{"formula": "TiC (titanium(IV) carbide)", "sg": "Fm-3m", "case": "F_i, F_C plus the kicked-out C atom, p_F2 = 1 bar, competing compounds not considered", "xc": "r2SCAN+rVV10 on rescaled r2SCAN geometries", "remark": "not checked against measurements; beyond the dilute limit, so only a formal value", "log10 of the fluorine solubility (atoms per host atom) at 100 °C": 8.3, "log10 of the fluorine solubility (atoms per host atom) at 400 °C": 3.0, "log10 of the fluorine solubility (atoms per host atom) at 800 °C": 0.6}
{"formula": "Cu3Al", "sg": "Pmmn", "case": "unsupported Ø 0.77 nm nanowire with [010] axial orientation, made, 20 atoms per axial period (Al5Cu15), b longer than a, at 300 K, conduction along the wire axis", "xc": "PBEsol on rescaled r2SCAN geometries", "remark": "not checked against measurements", "conductance in the ballistic limit [G₀]": 5.55, "ballistic electrical conductance divided by cross-section area [×10¹⁵ S/m²]": 0.923, "bulk-normalized ballistic conductance per area": 0.961, "bulk-normalized conductivity (CRTA, same τ as bulk)": 0.684}
{"formula": "ordered Hf0.5Zr0.5O2", "sg": "Pc", "case": "Y_Zr-La_Zr complex, polar orthorhombic phase, Hf and Zr in alternate (001) planes, charge -1, spin 1/2, about C1 symmetry, nucleus: Zr with 7 O at 2.05 to 2.21 Å, 3.11 Å from the atom with the most spin", "xc": "PBEsol on HSE06 geometries", "remark": "this charge is never the stable one", "CQ(⁹¹Zr) [MHz]": 12.0, "Voronoi atomic spin population ρ [electrons]": -0.006}
{"formula": "substitutional Mg on the Zr site in amorphous Cu50Zr50", "case": "site-averaged", "xc": "PBEsol on r2SCAN geometries", "remark": "not checked against measurements; a learned potential made the glass; only 1 site gave a value", "substitutional energy with respect to bulk magnesium and bulk zirconium [eV]": 0.16}